lanthanum diselenide (LaSe2) (space group P21/c), (11-2) slab by r2SCAN meta-GGA -> surface energy 0.59 J/m²
stannite-type Cu2ZnGeTe4(111) surface by r2SCAN meta-GGA -> surface energy 0.41 J/m²
LaPr3Ga4O12 (space group Pm), (12-1) surface by r2SCAN meta-GGA -> surface energy 1.31 J/m²
Tb3GaC (space group Pm-3m), (221) surface by r2SCAN meta-GGA -> surface energy 1.34 J/m²
Ti5MnSb2(310) surface (space group I4/mcm) by r2SCAN meta-GGA -> surface energy 1.40 J/m²
BaAu4Al4(310) surface (space group I4/m) by r2SCAN meta-GGA -> surface energy 0.95 J/m²
Mn2Fe3(010) surface (space group C2/c) by r2SCAN meta-GGA -> surface energy 2.04 J/m²
Cu3GaTe4(111) surface (space group I-42m) by r2SCAN+rVV10 -> surface energy 0.59 J/m²
Sc4Hf3O12 (space group P-1), (10-4) surface by r2SCAN meta-GGA -> surface energy 1.19 J/m²
Mn3FeGe2(101) surface (space group Amm2) by r2SCAN+rVV10 -> surface energy 1.43 J/m²
ordered Hf0.75Zr2.25O(10-11) surface (space group R32) by r2SCAN meta-GGA -> surface energy 2.01 J/m²
Ti6AuIn(312) surface (space group Pm-3) by DFT (PBEsol) -> surface energy 2.22 J/m²
Zr5GaSb3(0001) surface (space group P63/mcm) by r2SCAN meta-GGA -> surface energy 1.46 J/m²
Ba2PrOsO6 (space group C2/m), (111) surface by r2SCAN meta-GGA -> surface energy 1.15 J/m²
protactinium pentachloride (PaCl5) (space group C2/c), (100) slab by r2SCAN+rVV10 -> surface energy 0.10 J/m²
Hf2Pd3Zn(111) surface (space group P4mm) by r2SCAN meta-GGA -> surface energy 1.76 J/m²
DyV2Fe10(121) surface (space group Immm) by r2SCAN meta-GGA -> surface energy 2.22 J/m²
CaBi2(130) surface (space group Cmcm) by r2SCAN+rVV10 -> surface energy 0.57 J/m²
Ni2Se(110) surface (space group P4/nmm), no spin by r2SCAN meta-GGA (remark: perhaps lowered by a distortion) -> surface energy 0.63 J/m²
Ti4SiC2(010) surface (space group Cmcm) by r2SCAN meta-GGA -> surface energy 2.31 J/m²
Ti2TaGe2(201) surface (space group P4/mbm) by r2SCAN meta-GGA -> surface energy 2.02 J/m²
Ga4SiO8(10-1) surface (space group C2/m) by r2SCAN meta-GGA -> surface energy 1.15 J/m²
ordered HgTe0.75Se0.25(100) surface (space group P-4m2) by r2SCAN+rVV10 -> surface energy 0.27 J/m²
bismuth sulfate (Bi2(SO4)3) (space group C2/c), (110) slab by r2SCAN meta-GGA -> surface energy 0.35 J/m²
LaSnBi(111) surface (space group Cmcm) by r2SCAN+rVV10 -> surface energy 0.93 J/m²
LaAsP4 (space group P21/m), (110) surface by r2SCAN meta-GGA -> surface energy 0.67 J/m²
Cu2ZnSnTe2Se2(320) surface (space group P1) by r2SCAN+rVV10 (remark: may be polar) -> surface energy 0.55 J/m²
Ti5CuBi3(21-30) surface (space group P63/mcm) by r2SCAN meta-GGA -> surface energy 1.17 J/m²
ThRu2Si2(116) surface (space group I4/mmm) by r2SCAN+rVV10 -> surface energy 2.19 J/m²
Tb2Co3Ge5 (space group Ibam), (101) surface by DFT (PBEsol) -> surface energy 1.32 J/m²
Hf2Co(310) surface (space group I4/mcm) by r2SCAN meta-GGA -> surface energy 2.14 J/m²
LuYO2(O2) (space group P3m1), (0001) slab by r2SCAN meta-GGA (remark: may be polar) -> surface energy 1.20 J/m²